First-principles data

* m-HfO2, C substitutional on O, 4-fold Hf-coordinated O site, mean distance 2.20 Å, total magnetic moment 0 μB for q = 0 and 1 μB for q = -1: r2SCAN meta-GGA (remark: one charge is never the lowest (negative U); the spin is unsure; a lower electronic state was found; from an extrapolated curve; such values missed their lab check) relaxation energy (charge -1, from the geometry of charge 0) 3.33 eV
* alpha-quartz SiO2 [P3221, #154], B substitutional on Si, net magnetization 1 μB (q = 0), 0 μB (q = -1): r2SCAN meta-GGA (remark: such values missed their lab check) relaxation energy (charge 0, from the geometry of charge -1) 0.56 eV, relaxation energy (charge -1, from the geometry of charge 0) 2.43 eV